Task: estimate the DFT (PBEsol) result for ZrSi3O8 (space group P3) (at 1.5 GPa).
Answer: electron effective mass m* 0.62 m_e

Q: What does rev-vdW-DF2 give for SbBN₂ (space group P-3m1) (remark: doubtful)?
A: The electron effective mass m* is 0.58 m_e.

Task: estimate the WC result for ordered AlP₀.₇₅Sb₀.₂₅ (space group Amm2).
Answer: electron effective mass m* 0.30 m_e

Task: estimate the DFT (PBE) result for Pb₂TiSnO₆ (space group Amm2) (remark: doubtful).
Answer: electron effective mass m* 1.00 m_e

Q: What does DFT (PBEsol) give for a free-standing 2D crystal of ordered Sn₀.₅Ge₀.₅Se₂ (remark: doubtful: the gap is so narrow that the bands may be inverted)?
A: The electron effective mass m* is 0.35 m_e.

Task: estimate the DFT (PBE) result for VCoSi (space group F-43m).
Answer: electron effective mass m* 0.36 m_e

Task: estimate the DFT-LDA result for AgPO2H2 (space group C2/m).
Answer: electron effective mass m* 0.73 m_e

Task: estimate the PBE+D3(BJ) result for SiCO₄ (space group Cmmm).
Answer: electron effective mass m* 0.48 m_e

Task: estimate the GFN1-xTB (tight binding) result for W₂Mo₂S₅Se₃ (space group Pm) (uniaxially strained by +2.4% along [100], zero transverse strain).
Answer: electron effective mass m* 0.79 m_e

Q: What does rVV10 give for GeBiSb₃Te₇ (space group P3m1) (remark: doubtful: the gap is so narrow that the bands may be inverted)?
A: The electron effective mass m* is 0.10 m_e.

Task: estimate the DFT (PBE) result for ordered Sc₀.₇₅In₀.₂₅N (space group Cmmm) (+2% uniaxial strain parallel to [001]).
Answer: electron effective mass m* 0.32 m_e

Q: What does DFT-LDA give for InGa3O6 (space group Cm) (+2% biaxial strain in the (010) plane)?
A: The electron effective mass m* is 0.20 m_e.

Task: estimate the PBEsol+D3(BJ) result for GeC (space group P3m1) (-4.5% biaxial strain in the (0001) plane).
Answer: electron effective mass m* 0.68 m_e

Task: estimate the r2SCAN+rVV10 result for Zn₃SeTe₂ (space group P3m1).
Answer: electron effective mass m* 0.13 m_e

Q: What does DFT (PBE) give for VNbO₅ (space group Pm) (+1.6% (001) biaxial strain, out-of-plane dimension fixed) (remark: doubtful)?
A: The electron effective mass m* is 0.76 m_e.

Q: What does WC give for YLuTa₂O₈ (space group C2) (remark: doubtful)?
A: The electron effective mass m* is 1.39 m_e.

Task: estimate the PBE+D3(BJ) result for In₃GaTeSe₃ (space group Cm) (+1% uniaxial strain parallel to [001]) (remark: doubtful: the gap is so narrow that the bands may be inverted).
Answer: electron effective mass m* 0.06 m_e

Task: estimate the DFT (PBEsol) result for SrPbTi₂O₆ (space group P4/mmm) (+2.25% (001) biaxial strain, out-of-plane dimension fixed) (remark: doubtful).
Answer: electron effective mass m* 0.64 m_e

Task: estimate the PBE+D3(BJ) result for SiO₂ (space group Fd-3m) (+2.4% uniaxial strain parallel to [001]).
Answer: electron effective mass m* 0.59 m_e
In the lab, SiO2 (amorphous) shows an electron mass of 0.5 m_e (film, tunnelling effective mass, thermally grown thin oxide, Fowler-Nordheim tunnelling).

Task: estimate the PBE+U result for Pb₃SnTi₂O₉ (space group P4/mmm).
Answer: electron effective mass m* 0.94 m_e

Task: estimate the DFT (r2SCAN) result for ordered Sn₀.₅Si₀.₅O₂ (space group P-6m2).
Answer: electron effective mass m* 0.56 m_e

Task: estimate the optB88-vdW result for Sc2AlGaO6 (space group Cm) (+2.4% biaxial strain in the (010) plane).
Answer: electron effective mass m* 0.55 m_e

Task: estimate the DFT (PBEsol) result for LaAlSe₃ (space group R-3c).
Answer: electron effective mass m* 0.69 m_e

Task: estimate the PBE+D3(BJ) result for Al₄TeSe₂S (space group P3m1) (uniaxially strained by +1.6% along [1-100], zero transverse strain).
Answer: electron effective mass m* 0.45 m_e

Q: What does DFT (PBEsol) give for Ga3AlP4 (space group P3m1) (+1% uniaxial strain along [0001])?
A: The electron effective mass m* is 0.29 m_e.

Q: What does DFT (PBE) give for HfSnO₄ (space group P2/c) (-3.6% (010) biaxial strain, out-of-plane dimension fixed)?
A: The electron effective mass m* is 0.49 m_e.

Task: estimate the DFT (PBEsol) result for Ga₂AlN₃ (space group C2/c) (same cell size and shape as Sc₂AlN₃).
Answer: electron effective mass m* 0.24 m_e

Q: What does mBJ give for ordered CdTe₀.₅Se₀.₅ (space group P-4m2) (ε_biax = -1.2% in the (110) plane)?
A: The electron effective mass m* is 0.15 m_e.

Q: What does DFT (PBEsol) give for Mg₂LaTaO₆ (space group R-3) (+2% (0001) biaxial strain, out-of-plane dimension fixed)?
A: The electron effective mass m* is 0.82 m_e.

Q: What does DFT (PBE) give for ordered Ge₁.₅Si₁.₅N₄ (space group R3)?
A: The electron effective mass m* is 0.34 m_e.

Q: What does DFT (PBEsol) give for ordered Sr₀.₅Ca₀.₅O (space group P-6m2) (uniaxially strained by +2% along [1-100], zero transverse strain) (remark: doubtful)?
A: The electron effective mass m* is 0.75 m_e.

Task: estimate the DFT (PBEsol) result for ordered Ga₀.₇₅Al₀.₂₅As (space group Cm) (+3% uniaxial strain parallel to [001]).
Answer: electron effective mass m* 0.04 m_e